Simulation summary

1. NpSi3 (P4/mmm), neutral Si vacancy defect (Vac_Si) (site 2 of 2), 32-atom cell, Si-rich: r²SCAN (remark: doubtful: it includes the strain energy of another functional's geometry) formation enthalpy 0.70 eV
2. Y3Zn2Ga(10-10) slab (P-3m1), 8.6 Å film: PBEsol surface energy γ 1.29 J/m²
3. Hf3PtS8, neutral S vacancy defect (Vac_S) (site 1 of 4) in a sheet, 36-atom cell: HISS E_vac − E_CBM 5.64 eV
4. ScRh2Ni (P4/mmm), Ir substituting for Rh, 1 in 16: HSE12 electronic density of states near the Fermi level (within about 0.4 eV) 0.603 states/eV per atom
5. Ba3AgSb2O9 (P-3m1), neutral Ag-on-Sb antisite, 45-atom cell: r²SCAN mean outward NN displacement Δr around the defect 0.166 Å, max. displacement of host atoms 0.204 Å
6. TiPt7 (C2/m), Mg at the Ti position (Mg_Ti), 1 in 4: SOGGA11 electronic density of states near the Fermi level (within about 0.4 eV) 0.824 states/eV per atom
7. La4BiP2Te (P2/m): r²SCAN cell parameter a 7.669 Å, cell length b 4.430 Å, c-axis length 7.833 Å, ρ_calc 6.298 g/cc, mean NN distance 3.096 Å, avg. distance from P to its 6 NNs 3.041 Å
8. Ta2Al, (101)-oriented film, about 10 Å thick, with B for the outermost Al: r²SCAN electronic density of states near the Fermi level (within about 0.2 eV) 0.598 states/eV per atom
9. MgHf4N5 (I4/m), neutral Hf vacancy defect (Vac_Hf), 30-atom cell, from the pure elements: SG4 (remark: doubtful: it includes the strain energy of another functional's geometry) formation enthalpy 3.63 eV
10. Na2AgPO4(100) slab (I-42m), 4.8 Å film: PBEsol surface energy γ 0.41 J/m²
11. Zr2Ti3Ni2 (C2/m): r²SCAN cell parameter a 10.26 Å, cell length b 3.972 Å, c-axis length 6.674 Å
12. MnIrPt2 (P4/mmm), neutral antisite Mn on the Pt sublattice (Mn_Pt), 32-atom cell, from the pure elements: r²SCAN formation enthalpy -0.52 eV
13. In3GaN4 (I-42m): r2SCAN+D3(BJ)-ATM+SOC computed widest DOS gap near the Fermi level EF 0.289 eV, computed E_LUMO − E_HOMO 0.289 eV
14. Sr2Cu4AsSb3 (P-4m2), neutral Sr vacancy, 30-atom cell: HISS electronic density of states near the Fermi level (within about 0.4 eV) 0.280 states/eV per atom
15. BaGdO2(11-20) slab (R-3m), 5.3 Å film: PBEsol+SOC net magnetic moment μ 1.87 μB per atom
16. Ti5O (C2/c), neutral N interstitial, 36-atom cell: HSE06 electronic density of states near the Fermi level (within about 0.4 eV) 0.445 states/eV per atom
17. TiNbZn2 (P4/mmm), neutral Nb vacancy defect (Vac_Nb), 32-atom cell: r²SCAN mean outward NN displacement Δr around the defect -0.045 Å, max. displacement of host atoms 0.053 Å
18. SrLaBiZrO6 (R3): PBEsol (remark: doubtful: two programs disagree under PBEsol) Debye temperature derived from elastic moduli 322.2 K
19. SrAg2Si2 (Fmmm): PBEsol cell parameter a 6.122 Å, cell length b 6.145 Å, c-axis length 10.39 Å, ρ_calc 6.108 g/cc, mean NN distance 2.629 Å, avg. distance from Sr to its 16 NNs 3.333 Å [expt.: SrAg2Si2 (ThCr2Si2 type, I4/mmm): density 5.94 g/cm³ (X-ray density, X-ray diffraction)]
20. VCr (Fd-3m): PBEsol electronic density of states near the Fermi level (within about 0.2 eV) 0.917 states/eV per atom, mean magnitude of the group velocity on the Fermi surface 4.655 10⁵ m/s
21. Nb2GaC (R-3m), (11-20) surface, 7.8 Å film: HSE06 computed band-gap energy 0.00 eV
22. RhIr2Te6 (C2/m): PBEsol electronic density of states near the Fermi level (within about 0.4 eV) 0.282 states/eV per atom
23. B2 FeSi(110) slab, 17.4 Å film: PBEsol vacuum work function 5.03 eV
24. Li2GeS3 (Imm2): r²SCAN computed band-gap energy 1.65 eV